We ran RPBE//rev-vdW-DF2 on BHCl2* dissociation to BCl2* + H* at the (111) surface of rhodium (remark: not checked against measurements) and found that its reaction energy at infinite separation of the adsorbed species is -0.24 eV.
We ran RPBE//rev-vdW-DF2 on dissociation of adsorbed cyclo[CCCH2CH2CCHCH2CH] into cyclo[CCCH2CH2CCCH2CH]* and H* on Ir(111) (remark: not checked against measurements) and found that its reaction energy at infinite separation of the adsorbed species is -0.04 eV.
We ran rev-vdW-DF2//r2SCAN+rVV10 on the reaction BuSH → SH* + C4H9* (BuSH = butanethiol) on clean Cu(111) (supercell area of 0.88 nm²) (remark: not checked against measurements) and found that its ΔE_rxn (separated reactants → adsorbed products, surface annealed) is -0.78 eV.
We ran optB88-vdW//r2SCAN+rVV10 on the reaction O-H* + MoOF4 → O-MoF4(OH)* on hydroxylated m-ZrO2(-111) with 4.5 bridging OH/nm² (supercell area of 1.33 nm²) (remark: not checked against measurements; other bonds change too) and found that its energy of the adsorbed products relative to the separated reactants is -2.42 eV.
We ran RPBE//r2SCAN+rVV10 on the reaction PhCOOH → C7H5O2* + H* (by O-H scission; PhCOOH = benzoic acid) on clean W(110) (supercell area of 1.13 nm²) (remark: not checked against measurements) and found that its ΔE_rxn (separated reactants → adsorbed products, surface annealed) is -2.70 eV.
We ran PBE0-D3(BJ) on r2SCAN+rVV10 geometries on the reaction Si-N + HF → Si-F + H-N of one molecule with one Si-N bond in hydrogenated amorphous silicon carbonitride (SiCN:H) with 21% H (modelled as Si46N32C26H28) (mean over 2 typical bonds) (remark: the same calculation in r2SCAN+rVV10 missed its lab check on reaction energies; the glass is a bond-switching model; this glass's gap and easiest reactions may be those of defects; many such bonds gave no path; at some sites the attacked bond doesn't fully break) and found that its overall reaction energy from the free gas molecule and guest-free glass to the product (negative if downhill) is 0.33 eV.
When the CH2CO* fragmentation step giving CH2* + CO* on an Ru(0001) slab is calculated with RPBE//rev-vdW-DF2 (remark: not checked against measurements), the reaction energy at infinite separation of the adsorbed species is -0.84 eV.
When dissociation of adsorbed AlClF2 into AlF2* and Cl* on Al-terminated RuAl(100) is calculated with r2SCAN+rVV10//rev-vdW-DF2 (remark: this method puts whole depositions too far uphill), the reaction energy at infinite separation of the adsorbed species is 1.00 eV.
When the reaction O-H* + Ru(cymene)(chd) → O-Ru(chd)(cymene·H)* (Ru(cymene)(chd) = (1,3-cyclohexadiene)(p-cymene)ruthenium) at a full inhibitor layer of bis(dimethylamino)dimethylsilane (bound by SiMe2(NMe2)2 + H* → SiC4H12N* + C2H7N; 2.1 per nm²) on amorphous SiO2 surface with an OH density of 4.1 nm⁻² (supercell area of 1.45 nm²) is calculated with HSE06-D3(BJ)//r2SCAN+rVV10 (remark: not checked against measurements; one patch of a glass that a learned potential made; the slab has a lower form), the energy of the adsorbed products relative to the separated reactants is 1.19 eV.
When the etch step *AlF2 + HF(g) → *AlF2-F + H (on 1 N) (HF splitting its H-F bond) on AlN(0001), with three F for every four top Al atoms (1.00 nm² cell) is calculated with RPBE//r2SCAN+rVV10 (remark: not checked against measurements; other bonds change too; the polar slab has an unscreened field; the product isn't quite the equation's), the ΔE (separated reactants → product) is -0.45 eV.
We ran r2SCAN+rVV10 on the reaction MoCl4* + H2 → MoHCl3* + HCl on TiN(111), with a full layer of O in the places of the next N, and H on one O in three, carrying the product of O-H* + MoCl5 → O-MoCl4* + HCl (0.93 nm² cell) (remark: not checked against measurements; the precursor's own reaction is doubtful) and found that its net reaction energy with reactants and products at infinite separation is 1.15 eV.
When the reaction H* + H* → H2(g) (recombinative desorption) at an adatom and the nearest rest atom (Si-H and Si-H) on otherwise clean adatom-reconstructed Si(111)-2×2 surface (surface supercell of 1.54 nm²) is calculated with r2SCAN+rVV10 (remark: not checked against measurements), the ΔE to the non-interacting products (reaction energy) is 1.70 eV, the energy change of reaction up to the adsorbed products is 1.67 eV and the desorption energy of the gas-phase product is 0.03 eV.
We ran optB88-vdW//r2SCAN+rVV10 on the reaction aniline → C6H6N* + H* (by C-H scission) on Co(0001), with a full layer of H in fcc hollows (0.84 nm² cell) (remark: not checked against measurements) and found that its energy of the adsorbed products relative to the separated reactants is 1.61 eV.
We ran rev-vdW-DF2//r2SCAN+rVV10 on the etch step (*Si)SiCl3 + Cl2(g) → *SiCl + SiCl4(g) (Cl2 breaking the last Si-Si back bond; once the site has reacted with 2 Cl2) on Si0.5Ge0.5(100)-(2×1) with one Cl per dimer atom (cell area 1.22 nm²) (remark: not checked against measurements; includes the strain of a crowded layer; one random arrangement of the alloy) and found that its reaction energy ΔE = E(separated products) − E(separated reactants) is -4.17 eV.
When the reaction O-H* + Ru(tmm)(CO)3 → O-Ru(CO)3(tmm·H)* (Ru(tmm)(CO)3 = tricarbonyl(trimethylenemethane)ruthenium) at a full inhibitor layer of (dimethylamino)trimethylsilane (bound by SiMe3(NMe2) + H* → SiC3H9* + C2H7N; 2.5 per nm²) on amorphous HfO2 surface with an OH density of 6.7 nm⁻² (supercell area of 1.19 nm²) is calculated with ωB97M-V//r2SCAN+rVV10 (remark: not checked against measurements; one patch of a glass that a learned potential made), the energy of the adsorbed products relative to the separated reactants is 0.25 eV.
We ran rev-vdW-DF2 on SiH4* + F* → SiH3* + HF* on Ru/Si-terminated CsCl-type RuSi(110) (remark: not checked against measurements) and found that its reaction energy at infinite separation of the adsorbed species is 0.86 eV.
When the reaction Si-CH3 + HCl → Si-Cl + CH4 of one molecule with one Si-CH3 bond in hydrogenated a-SiCN containing 39 atom % H (Si36N22C28H54 supercell) (attack at Si in 4-fold C coordination, breaking a typical 1.87 Å bond to C, which has 3 H and 1 Si nearest neighbors and bond angles of 111°, 111° and 112° with that bond) is calculated with PBE0-D3(BJ) on r2SCAN+rVV10 geometries (remark: the same calculation in r2SCAN+rVV10 missed its lab check on reaction energies; the glass is a bond-switching model), the reaction energy (relative to the gas-phase molecule and pristine glass, by-product in the gas phase, negative if exothermic) is -1.28 eV.
When the etch step *OH + *OH → *O + H2O(g) (H2O forming from OH and a neighbouring OH; once the site has reacted with 2 HF) on adsorbate-free, SrO-terminated (001) slab of tetragonal SrTiO3 (cell area 1.21 nm²) is calculated with RPBE//r2SCAN+rVV10 (remark: not checked against measurements; other bonds change too; the initial surface may have a lower form), the E_rxn to the separated products, best site found is 1.22 eV.
We ran rev-vdW-DF2 on the reaction Co(Cp)* → Co(cyclo[CCHCHCHCH])* + H* on Co/Si-terminated CoSi(100) precovered with 13.7 Si per nm² (A = 1.17 nm²) (remark: this method puts whole depositions too far uphill; the surface itself rearranges; the layer rearranges into a higher form than its reference, and a lower one may exist) and found that its reaction energy at infinite separation of the adsorbed species is -0.22 eV.
When the reaction [C4H7O2]* + MoCl5 → Cl* + [C4H7O2]MoCl4* at a full inhibitor layer of butanoic acid (bound by nPrCOOH + OH* → C4H7O2* + H2O; 4.5 per nm²), less one molecule per cell, on amorphous Al2O3 surface with an OH density of 7.2 nm⁻² (supercell area of 1.11 nm²) is calculated with rev-vdW-DF2//r2SCAN+rVV10 (remark: not checked against measurements; one patch of a glass that a learned potential made; the reference layer relaxed to a lower form; the slab has a lower form), the energy of the adsorbed products relative to the separated reactants is 0.24 eV.
When the reaction Si-O + NH3 → Si-NH2 + H-O of one molecule with one Si-O bond in OSG network (SiCOH) of composition Si32C16O48H32 whose bridging units are 25% CH2 (site selected as typical, Si–O distance 1.64 Å, first shell of 2 O and 2 C for the attacked Si and 2 Si for the leaving O, Si–O–Si = 131°) is calculated with r2SCAN on r2SCAN+rVV10 geometries (remark: the same calculation in r2SCAN+rVV10 missed its lab check on reaction energies; the glass is a bond-switching model; other bonds change too), the overall reaction energy from the free gas molecule and guest-free glass to the product (negative if downhill) is 1.66 eV.
We ran rev-vdW-DF2 on the reaction AlH2Cl* → AlH2* + Cl* on Al-terminated Al3Ti(110) (remark: this method puts whole depositions too far uphill) and found that its reaction energy at infinite separation of the adsorbed species is 0.30 eV.
When Mo(c-CCHCHCHCH)(CO)2(NO)* → Mo(CO)2(NO)* + c-CCHCHCHCH* on Mo(110) is calculated with r2SCAN+rVV10//rev-vdW-DF2 (remark: this method puts whole depositions too far uphill; a ligand is bound by another atom than usual), the reaction energy at infinite separation of the adsorbed species is 0.07 eV.
We ran rev-vdW-DF2 on decomposition of adsorbed CHCHCCC to adsorbed CHCHC and adsorbed C2 on Ni/Si-terminated NiSi(111) (remark: not checked against measurements) and found that its reaction energy at infinite separation of the adsorbed species is -0.05 eV.
We ran r2SCAN+rVV10 on the reaction Hacac → acac* + H* (by O-H scission; Hacac = acetylacetone (enol)) on amorphous MoO3 with 4.1 OH/nm² (model of the native oxide on Mo) (supercell area of 1.46 nm²) (remark: not checked against measurements; one patch of a glass that a learned potential made; the product is barely a minimum) and found that its energy of the adsorbed products relative to the separated reactants is -0.57 eV.
When the reaction Al(C2H5)(EtCp)* → Al(EtCp)* + C2H5* on Al/Co-terminated CoAl(110) is calculated with rev-vdW-DF2 (remark: this method puts whole depositions too far uphill; the program warned about an electronic state), the reaction energy at infinite separation of the adsorbed species is 0.28 eV.
When the fragmentation of adsorbed SiH3CH2CHCH2 into CH2CHCH2 and SiH3 adspecies on Si-terminated NiSi2(111) is calculated with RPBE//rev-vdW-DF2 (remark: not checked against measurements), the reaction energy at infinite separation of the adsorbed species is -0.25 eV.
When the reaction cyclo[C(CH3)(SiCl3)CHCHCHCH]* → cyclo[C(CH3)(SiCl2)CHCHCHCH]* + Cl* on Si-terminated PtSi(011) (axes b < a < c) is calculated with rev-vdW-DF2 (remark: not checked against measurements), the reaction energy at infinite separation of the adsorbed species is -1.39 eV.
We ran RPBE//rev-vdW-DF2 on the reaction SiH2Cl2* → SiH2Cl* + Cl* on Si-terminated ZrSi2(021) (axes c < a < b) (remark: not checked against measurements) and found that its reaction energy at infinite separation of the adsorbed species is -1.26 eV.
We ran rev-vdW-DF2//r2SCAN+rVV10 on the reaction N-H* + SiMe3(OMe) → N-SiMe3* + MeOH (SiMe3(OMe) = methoxytrimethylsilane) on a-Si3N4 with 4.3 NH2/nm² and 4.3 NH/nm² (supercell area of 1.16 nm²) (remark: not checked against measurements; its edge-sharing tetrahedra may be unusually reactive; one patch of a glass that a learned potential made; the slab has a lower form) and found that its energy of the adsorbed products relative to the separated reactants is -0.13 eV, its net reaction energy with reactants and products at infinite separation is 0.22 eV and its E_des of the gaseous product is 0.36 eV.
When iodine abstraction from adsorbed Al(Me-amd)I by the aluminum/scandium-terminated (111) face of Al3Sc to leave Al(Me-amd) and I on the surface (Me-amd: N,N'-dimethylacetamidinate) is calculated with RPBE//rev-vdW-DF2 (remark: this method puts whole depositions too far uphill), the reaction energy at infinite separation of the adsorbed species is 0.11 eV.
When ring-opening reaction of cyclo[CCHCHCHCHCH]* to adsorbed CHCHCHCHCHC over Ni(111) is calculated with optB88-vdW//rev-vdW-DF2 (remark: not checked against measurements), the reaction energy at infinite separation of the adsorbed species is 0.17 eV.